Calculated properties

- hexagonal C2 Pb1 Si1 Ti4 [P-6m2, no. 187]: r2SCAN+SOC average volume per atom 14 A^3/atom
- Zr2TaMoGe2 [Pmc21]: r²SCAN N(E) within ~0.4 eV of EF 0.299 states/eV per atom